First-principles data

AgPdCaBa (C2) was studied in HISS, where its volume equals 30.2 Å³/atom.
Within rVV10, Hf substituting for Ti (site 2 of 3) in MgTi5Ni6 (C2/m) (1 in 10) is found to have an electronic density of states near the Fermi level (within about 0.4 eV) of 1.036 states/eV per atom.
The (100) surface of VAu (P21/m) (8.2 Å film) was studied in DFT (LDA), where its work function φ equals 4.79 eV.
Zn(Al) in K2H2AlOF5 (Cmcm) (1-in-4 replacement) was studied in PBEsol+U, where its net spin magnetic moment per cell equals 1 μ_B and its largest local spin magnetic moment μ_spin equals 0.181 μ_B.
A boron-for-zinc substitution in pyrite-type zinc peroxide (1 in every 8 substituted) was studied in BLYP (remark: doubtful: it includes the strain energy of another functional's geometry), where its substitutional energy equals 0.35 eV.
Neutral V(Te) (4-fold site) in Pd3Te4 (C2/m) (28-site supercell) was studied in DFT (r2SCAN), where its mean outward displacement of first-shell atoms from the defect site equals 0.114 Å and its maximum displacement of a host atom from its unrelaxed position equals 0.230 Å.
An ultrathin sheet of SnZrSe4 (P21/m) (2 ML) was studied in optB86b-vdW, where its ionization potential equals 6.00 eV.
Within PET-MAD-S 1.6 (machine-learned potential), Bi5Hf4Sb3 (Fmm2) is found to have an E_form of -0.20 eV atom⁻¹.
Within r2SCAN+SOC, Al substituting for Ge (next to 3 Ir) in Mg4IrRhGe2 (P-6m2) (1 in 8) (remark: doubtful: it includes the strain energy of another functional's geometry) is found to have a substitutional energy of -0.25 eV.
OsSnBaO6 (C2) was studied in DFT (PBEsol), where its volume equals 15.6 Å³/atom.
The (100) face of Au5MgSr (I-4m2) (film thickness 7.1 Å) was studied in DFT (r2SCAN), where its average nearest-neighbor distance equals 2.801 Å, its height difference between the highest and lowest nuclei in the film equals 5.971 Å and its shortest nearest-neighbor distance equals 2.690 Å.
Within DFT (r2SCAN), Ga2AlCo3Mn3Ta3 (Imm2) (remark: doubtful: the gap is so narrow that the bands may be inverted) is found to have a direction-averaged hole mass mh (harmonic mean) of 0.488 mₑ.